Simulation summary

1. bare NiSi(010), in the setting Pnma, whose b is the shortest axis, surface Ni atom (bonded to H and 4 Si, and to Al of the adsorbate; 0.1 Å above the adsorbate-free surface's top heavy atom) beside reacted AlHMe2 (split into CH4Al (on Ni and Si) and CH3 (on Si)), coverage 0.89 per nm²: r2SCAN on r2SCAN+rVV10 geometries (remark: the thin slab distorts; the surface is metastable, as it has a lower form; other products may be lower) Bader effective charge of nickel in the ground state -0.55 e, atoms-in-molecules (AIM) charge on Ni with the core vacancy present and its charge counted -0.17 e